Calculated properties

- model 2 of an amorphous SiO2 film on amorphous InGaZnO4, added Cl atom (bonded to 2 Zn at 2.28 to 2.51 Å with an angle of 106°; 3.7 Å into the amorphous InGaZnO4 from the interface) at an O vacancy with added 2 Cl (charge 0; 1.9 Å into the amorphous InGaZnO4 from the interface) in a stack: r2SCAN ΔSCF on HSE06 geometries (remark: atoms' shifts narrowly missed their lab check; one small model of the interface; includes a wider rearrangement of the stack) core-level Cl 2p3/2 binding energy (from the valence band maximum of amorphous InGaZnO4, calibrated to one measured line) 196.76 eV
- BaF2(111) slab, reaction Ba* + 2 F* + 2 HCOOH(g) → Ba vacancy + Ba(HCOO)2(g) + 2 HF(g) at a top Ba atom (originally bonded to 7 F), surface unit cell of 1.48 nm²: rev-vdW-DF2//r2SCAN+rVV10 (remark: r2SCAN+rVV10 missed its lab check on which materials etch) overall reaction energy per atom removed 5.23 eV
- gas-phase reaction MoO2(acac)2 + SiH(NH2)3 → MoH(O)2(acac) + Si(NH2)3(OC(CH3)(CHC(O)(CH3))), second reactant: a molecular model of a hydride on nitride; surface modeled: silicon nitride; acac: acetylacetonate: PBE0-D3(BJ)//ωB97X-D3(BJ) (remark: not checked against measurements) reaction enthalpy at 298 K 43.2 kJ/mol
- 4H-silicon carbide, Cl–C defect pair (Cl_C–C_Si), 4H polytype, charge 0, spin 1/2, on the hexagonal site of C and the quasi-cubic site of Si, about Cs symmetry, nucleus: Si with 3 C at 1.83 Å, 1 Cl at 2.51 Å and 2 Si at 2.64 to 2.65 Å, with the most spin: HSE06 (remark: the isotropic part lacks core polarization) principal ²⁹Si hyperfine value (smallest in size) -82.9 MHz, principal ²⁹Si hyperfine value (middle in size) -83.0 MHz, principal ²⁹Si hyperfine value (largest in size) -222 MHz
- a-SiO2 (4.1 Si-CH3/nm²), C atom (in a molecule with no bond to the surface; bonded to H and 2 C; one of 5 alike) of intact adsorbed SiPh(OMe)3, surface coverage 0.69 nm⁻²: HSE06 ΔSCF on r2SCAN+rVV10 geometries (remark: not checked against measurements; one small patch, and a learned potential made the glass) core-level C 1s binding-energy shift (relative to C bonded to H and 2 C in gaseous SiPh(OMe)3, a mean over 5 such atoms) -1.04 eV
- wurtzite AlN in P63mc, Ga on Al's site next to Ti on Al's site, charge 0, spin 1/2, about C1 symmetry, nucleus: Al with 4 N at 1.86 to 1.90 Å, 3.17 Å from the atom with the most spin: HSE06 quadrupole coupling eQVzz/h of ²⁷Al 1.92 MHz, field-gradient asymmetry η 0.54, net spin on the atom (in its Voronoi cell) 0.004 electrons, net s spin on the atom (in its PAW sphere) 0.002 electrons, net p spin on the atom (in its PAW sphere) 0.002 electrons
- a-In–Ga–Zn–O with cation ratio In:Ga:Zn = 1:2:1, O atom (bonded to 2 Ga and 2 Zn; 3.50 Å from the defect) at an O vacancy (charge +2; the missing O was bonded to 2 Ga and 1 Zn; nearest metals Ga at 2.5 Å, Zn at 2.7 Å, Ga at 2.7 Å, Ga at 2.9 Å and Ga at 3.1 Å): r2SCAN (remark: such values missed their lab check; a learned potential made the glass) quadrupole coupling C_Q of ¹⁷O -2.87 MHz, field-gradient asymmetry η 0.18
- In_Hf point defect close to the interface of amorphous HfO2 on amorphous In2O3, a-HfO2 side, 0.4 Å from interface 1, site with 6 O nearest neighbors: r2SCAN (remark: one site in one model; a metastable level in HSE06; involves a charge at which the stack's own anions bond to each other; the same calculation in HSE06 missed its lab check) transition level above valence band of amorphous In2O3 (+1/0) 0.78 eV
- niobium on the nitrogen site in freestanding monolayer h-BN: dielectric-dependent range-separated hybrid r2SCAN (remark: the same atoms are lower as another defect; such values missed their lab check) transition level above valence band (+1/0) 2.97 eV, transition level relative to the vacuum level (+1/0) -4.88 eV, transition level above valence band (0/-1) 5.61 eV, transition level relative to the vacuum level (0/-1) -2.24 eV
- Si3N4 (amorphous, 4.3 NH2 + 4.3 NH per nm²), C atom (in a molecule with no bond to the surface; bonded to H and 2 C; one of 5 alike) of intact adsorbed aniline, surface coverage 0.86 nm⁻²: r2SCAN on r2SCAN+rVV10 geometries (remark: one small patch, and a learned potential made the glass; the surface is metastable, as it has a lower form) Bader charge of C (ground state) -0.13 e, Bader charge of C (with the core hole, counting its charge) -1.27 e, adsorbate's gain of Bader electrons with the core hole (which overstates the charge transfer) 0.09, range of the initial-state C 1s shifts over the like atoms (highest less lowest) 0.28 eV
- clean hexagonal La2O3(0001), B atom (in B2H6; bonded to 4 H, and to La of the surface) of reacted B2H6 (rearranged), surface coverage 0.83 nm⁻²: r2SCAN ΔSCF on r2SCAN+rVV10 geometries (remark: not checked against measurements; other products may be lower) initial-state part of the B 1s shift (relative to B bonded to 4 H and B in gaseous B2H6) -2.00 eV
- ruthenium metal (Ru) in P63/mmc, no. 194, randomly distributed substitutional Mn on Ru sites, defect-to-lattice-site ratio 3.1:100, initial spin moments aligned parallel: PBEsol density 12.6 g/cm³, volume change from the perfect crystal with as many sites (uncertain by 0.5 points or more) -0.7 %
- additional silver atom in the amorphous La2O3 matrix, in charge state 0, mean value across supercells: r2SCAN (remark: a learned potential made the glass; charge or spin leaves the guest in some cells) Bader charge of Ag (at the transition state of migration) 0.04 e, net spin moment (at the transition state of migration) 1 μB, distance from Ag to its nearest atom (at the transition state of migration) 2.16 Å, strain energy of the glass (at the transition state of migration) 1.09 eV
- interstitial O atom in the vicinity of the a-HfO2/a-InGaZnO4 interface, d = 5.5 Å into a-HfO2 (interface 2), coordination 2 Hf + 1 O for charge +2 and 3 Hf for charge -2, Fermi level at the a-InGaZnO4 valence-band maximum, μ from O2 molecules: HSE06 (remark: one site in one model; its depth differs with its charge; not checked against measurements) formation energy (charge +1) -0.42 eV, formation energy (charge -1) 3.11 eV
- amorphous oxide of Ga and Zn in the atomic ratio 1:5, O atom (neighbours Zn at 1.92 Å (which has 5 O), Zn at 1.94 Å (4 O), Ga at 1.95 Å (4 O), Zn at 2.02 Å (4 O); 3.64 Å from the defect) at interstitial H (charge -1; as H on metal; nearest metals Zn at 1.6 Å, Ga at 1.7 Å, Ga at 3.1 Å, Zn at 3.2 Å and Zn at 3.4 Å): r2SCAN (remark: such values missed their lab check; a learned potential made the glass; usually not the lowest form at this charge) quadrupole coupling C_Q of ¹⁷O 1.68 MHz, field-gradient asymmetry η 0.60
- the reaction AlH(CH3)2* → Al(CH3)2* + H* on Al-terminated RuAl(100) precovered with 16.7 O per nm², 1.07 nm² cell: rev-vdW-DF2 (remark: this method missed its lab check on clean surfaces' barriers; the surface itself rearranges; the layer rearranges into a lower form than its reference; an adsorbed state may be short-lived; the layer has a lower arrangement that the search missed; only an estimate, as no saddle converged) reverse activation barrier from the separately adsorbed products 1.77 eV